With r2SCAN, we obtain for a titanium-on-gallium substitution in zinc-blende AsGa (charge +1) (remark: such values missed their lab check; one k-point can split like atoms by about 0.3 eV) an As 3d ΔBE (initial state, defective minus perfect crystal, 4-atom average at 2.5 Å from the defect center) of 0.14 eV.